At the r²SCAN level, oxygen vacancy in amorphous indium–gallium–zinc oxide (In:Ga:Zn atomic ratio 1:2:1) (model 7 (171 atoms/cell)) (remark: a learned potential made the glass; not checked against measurements; the RPA puts such levels lower in energy) shows an EC − ε(+2/0) with each charge state at its lowest-energy site of -0.39 eV.

At the DD-PBE0 level, the O-site Cl dopant in low-density a-InGaZnO4 (4.75 g/cc) (mean across sites) (remark: a learned potential made the glass; not checked against measurements; some of its traps are shallow in r2SCAN, and may ionise in a larger cell) shows a (+/-) thermodynamic transition level below the conduction band edge of 0.51 eV.

According to DD-PBE0, O interstitial in amorphous In-Ga-Zn-O (In:Ga:Zn = 1:1:2) (at a site where it rests at charge 0 as a peroxide ion, with O bonded to Zn at 1.98 Å, In at 2.30 Å, In at 2.33 Å, and O bonded to Zn at 2.05 Å, Zn at 2.30 Å) (remark: a learned potential made the glass; not checked against measurements, and a related check on crystals missed; one site in one model) has a (0/2-) thermodynamic transition level below the conduction band edge of 1.75 eV and a (0/2-) thermodynamic transition level above the valence band edge of 1.66 eV.

At the HSE06 (relaxed in HSE06) level, an O vacancy in amorphous Ga-Zn oxide (Ga:Zn = 5:1) (174-atom sample no. 4) (remark: a learned potential made the glass; not checked against measurements; the RPA puts such levels lower in energy) shows an EC − ε(+2/0) with each charge state at its lowest-energy site of 0.71 eV.

At the HISS level, nitrogen substituting for oxygen in amorphous indium zinc oxide with In:Zn = 1:3 (site: O, original coordination: 4 Zn (1.96, 1.96, 2.00, 2.05 Å)) (remark: a learned potential made the glass; not checked against measurements, and a related check on crystals missed; a single hole may be bound too weakly; one site in one model) shows a (+/0) thermodynamic transition level below the conduction band edge of 1.63 eV, a (0/-) thermodynamic transition level below the conduction band edge of 1.19 eV, a (+/0) thermodynamic transition level above the valence band edge of 1.39 eV and a (0/-) thermodynamic transition level above the valence band edge of 1.83 eV.

At the HSE06 level, fluorine substituting for oxygen in amorphous indium zinc oxide with In:Zn = 2:1 (O site, first shell in the undefected cell: 2 Zn at 1.89, 1.98 Å + 2 In at 2.15, 2.18 Å) (remark: a learned potential made the glass; not checked against measurements; one site in one model) shows a (+/-) thermodynamic transition level below the conduction band edge of -1.16 eV.

According to DD-PBE0, V_O defect in amorphous In-Ga oxide, In/Ga = 3/1 (model 7 (180 atoms/cell)) (remark: a learned potential made the glass; not checked against measurements) has an EC − ε(+2/0) with each charge state at its lowest-energy site of -0.26 eV.

At the HSE06 level, an O vacancy holding one H in amorphous In-Ga-Zn oxide (In:Ga:Zn = 10:1:1) (mean over sites) (remark: a learned potential made the glass; not checked against measurements; the RPA puts such levels lower in energy; leaves out sites that trap nothing, so probably too deep for the whole film; some of its traps are shallow in r2SCAN, and may ionise in a larger cell) shows a (+/-) thermodynamic transition level below the conduction band edge of -1.07 eV and a +1/-1 defect level depth below the conduction band edge (positive = below EC), after any hop to a lower-energy site in each charge state of -1.27 eV.